First-principles data

- NiRu5Ir4 [No. 123]: SevenNet-0 (machine-learned potential) average volume per atom 14 Å^3/atom
- Cs2GeClBr3 [No. 71]: hybrid DFT (HSE06) average volume per atom 38 Å^3/atom
- RbIBr2 [No. 166], on the lattice of KIBr2: SCAN hole conductivity effective mass (directional harmonic mean) 1.840 m_0
- Al6GaP7 [No. 160], on the lattice of InAl6P7: hybrid DFT (HSE06) calculated band gap 2.3 eV
- BiSbTe [Pnma]: PET-MAD-S 1.6 (machine-learned potential) lowest zone-centre optic mode frequency (negative when imaginary) 23.53 cm⁻¹
- CoVO3F [Cmc21]: PBE+U lattice constant a 6.191 Å, unit cell dimension b 7.228 Å, unit cell dimension c 5.953 Å
- SnHf4SSe9 [No. 8]: optB88-vdW (remark: doubtful: it includes the strain energy of another functional's geometry) formation energy from the elements -1.2 eV atom⁻¹
- CIF3 [No. 36]: optB88-vdW average volume per atom 19 Å^3/atom
- In2Al3PAs4 [Imm2]: DFT-PBEsol average electron effective mass 0.08 m_0
- WNbTaS6 [No. 8]: DFT (LDA) (remark: doubtful) N(E) within ~0.2 eV of E_F 0.331 states/eV per atom
- ordered Ir2Te1.25S1.75 [No. 1]: DFT (r2SCAN) lattice constant a 6.407 Å, unit cell dimension b 6.575 Å, unit cell dimension c 8.950 Å, theoretical density 10.57 g/cm3, nearest-neighbor distance averaged over all atoms 2.440 Å, shortest Te–neighbor distance in the first coordination shell 2.500 Å
- Al2CrTeO8 [Cmmm]: DFT (r2SCAN) average volume per atom 10 Å^3/atom
- CsLaCdTe3 [Cmcm], -0.75% uniaxial strain along [100]: hybrid DFT (HSE06) distance from Cd to its farthest first-shell neighbor 2.905 Å, strain averaged over the two transverse directions 0.165 %
- GaB5N3Sb3 [No. 8]: DFT (r2SCAN) avg. 1NN shell distance (Sb site) 2.470 Å
- In2ZnTa [No. 123]: MACE-MPA-0 (machine-learned potential) lowest zone-centre optic mode frequency (negative when imaginary) 95.84 cm⁻¹
- FeGe2 [P4/mmm], spins ferromagnetic: DFT-PBEsol average volume per atom 14 Å^3/atom
- fcc Ar [No. 225], at 3 GPa: rVV10 average electron effective mass 0.47 m_0 [lab value: Ar (solid, Fm-3m) at ambient pressure: electron mass 0.45 m_e (from Wannier series of CH3I impurity, impurity exciton spectra)]
- BiCuBaS3 [No. 11], +1.5% uniaxial strain along [010]: DFT (r2SCAN) (remark: doubtful) hole conductivity effective mass (directional harmonic mean) 1.723 m_0
- Pd7Ta [No. 139]: EAM (force field) average volume per atom 15 Å^3/atom
- arsenopyrite-type RhSb2, -1.2% uniaxial strain along [100]: N12 E_strain 1.421 meV atom⁻¹, uniaxial stress (tension positive) -1.659 GPa
- orthorhombic SiS2, -4.5% biaxial strain in the (010) plane: RS-DDH (remark: doubtful: the result may owe much to the strain of another method's geometry) energy at which optical absorption first reaches 10 per micrometre 5.925 eV, optical reflectance for 589 nm light 12.08 %, real part of the complex refractive index at 589 nm 2.065, real part of the complex refractive index at 193 nm 2.669, optical extinction coefficient at a wavelength of 193 nm 0.300
- CoAl7MoRu2 [No. 8]: AM05 N(E) within ~0.4 eV of E_F 0.547 states/eV per atom, spin polarisation near the Fermi level -33.46 %, highest spin moment of any atom 1.128 μB
- ZnSn2PbTe4 [No. 99], at 8 GPa: DFT (r2SCAN) N(E) within ~0.2 eV of E_F 0.201 states/eV per atom
- CAsF5N2OS2 [P21/c]: N12 (remark: doubtful) hole conductivity effective mass (directional harmonic mean) 9.300 m_0
- GaZnCuSe3 [No. 1], Cm order with 71% unlike pairs: hybrid DFT (HSE06) calculated band gap 1.2 eV
- CaRhCl6 [R-3]: optPBE-vdW (remark: doubtful: it includes the strain energy of another functional's geometry) formation energy from the elements -1.4 eV atom⁻¹
- ordered InAs0.5P0.5 [No. 123], +0.75% shear strain between [001] and [110]: DFT (r2SCAN) (remark: doubtful: the k-mesh, or the interpolation on it, may be too coarse) E_strain 0.048 meV atom⁻¹, stress in shear 0.137 GPa
- SnFe2La [No. 194]: DFT-PBEsol net spin moment 0.8 μB/atom
- CdZn4Mg6Si [No. 65]: BEEF-vdW (remark: doubtful: it includes the strain energy of another functional's geometry) formation energy from the elements 0.0 eV atom⁻¹
- SnSeO [No. 144], +1% biaxial strain in the (0001) plane, other dimensions held: MACE-MPA-0+D3(BJ) (machine-learned potential) E_strain 0.821 meV atom⁻¹, average in-plane normal stress (+ tensile, − compressive) 0.522 GPa
- ordered Zr0.5Ti0.5Ag4 [No. 12]: EAM (force field) G_Hill 25.41 GPa, E_Hill 69.96 GPa, VRH Poisson's ratio 0.376, longitudinal sound velocity v_l (polycrystalline) 3.700 km s⁻¹, aggregate shear-wave velocity V_S 1.647 km s⁻¹, Debye temperature from elastic constants 212.1 K
- RhMnZrGe [No. 216], on the lattice of TiMnRhGe: DFT (r2SCAN) highest spin moment of any atom 0.000 μB, VRH Poisson's ratio 0.320, longitudinal sound velocity v_l (polycrystalline) 6.920 km s⁻¹, aggregate shear-wave velocity V_S 3.560 km s⁻¹, Debye temperature from elastic constants 503.3 K